VSe2 (vanadium diselenide) in Cmce, orthorhombic, two-dimensional (2D) nanosheet, 1 monolayer by v2-sregTM -> max. atomic spin moment ms 1.047 Bohr magnetons
NaNiO2 (sodium nickel oxide) in Pmmn, orthorhombic, (100) slab, 8.4 Å thick layer by HSE -> max. atomic spin moment ms 1.593 Bohr magnetons